Simulation summary

According to hybrid DFT (HSE06), an O vacancy with added F near the interface of SiO2 on the polar faces of GaN (1.2 Å into the amorphous SiO2 from interface 1, the Ga face, (0001), of GaN against SiO2) (remark: one site in one model; includes a wider rearrangement of the stack; not checked against measurements) has an Eb (>0 bound) vs. interstitial F at 4.2 Å in a-SiO2, EF = E_CBM(GaN) of 1.59 eV.